First-principles data

formula, space group, functional, average volume per atom [A^3/atom]
Al₂NP, P4̄m2, LDA, 14
ordered Hf₀.₅Ti₀.₅O₂, P2₁/m, PBEsol+U+D3(BJ)-ATM, 10